[MACE-MPA-0 (machine-learned potential)] MnCo3 (#123): volume = 11.5 Å³/atom
[r2SCAN+D3(BJ)] GeBiSe (C2/m): volume = 29.6 Å³/atom
[DFT (r2SCAN)] Hf3Nb3Sn2 (#155), superlattice with a 1 + 1 repeat: density of states within about 0.4 eV of the Fermi level = 1.181 states/eV per atom
[DFT (r2SCAN)] Sr2CaIn2Sb4 (#12): density of states within about 0.4 eV of the Fermi level = 0.158 states/eV per atom
[DFT (PBEsol)] indium orthovanadate (#88): energy of formation = -2.01 eV/atom
[DFT (r2SCAN)] hcp Al (P63/mmc): density of states within about 0.4 eV of the Fermi level = 0.389 states/eV per atom, shear modulus (Hill average) = 30.17 GPa, Young's modulus (Hill average) = 81.31 GPa, elastic constant C11 = 143.1 GPa, elastic constant C12 = 67.18 GPa, elastic constant C13 = 59.62 GPa; vs observed: Al (Fm-3m): Young's modulus 71 GPa (in tension); Al (fcc, Fm-3m): shear modulus 25 GPa (298 K)
[hybrid DFT (HSE06)] Ag2Pt (#164): density of states within about 0.4 eV of the Fermi level = 0.277 states/eV per atom
[MGGAC] Ba2Zn4Si3Ge (Amm2): density of states within about 0.4 eV of the Fermi level = 0.142 states/eV per atom
[DFT (r2SCAN)] ordered ZrIr2Sn0.5Si0.5 (#38), superlattice with a 1 + 1 repeat: energy of formation = -0.73 eV/atom
[DFT (r2SCAN)] Au3GaTe2Se2 (#42), superlattice with a 1 + 1 repeat: volume = 27.4 Å³/atom
[PBEsol+D3(BJ)] SiS2, sheet, two layers, parallel, S over S: binding energy of the two layers = 0.348 J/m²
[SevenNet-0 (machine-learned potential)] dimanganese nitride (#58): volume = 9.9 Å³/atom